First-principles data

YAg3P [P4mm, tetragonal] by GGA-PBEsol → volume 18.9 Å³/atom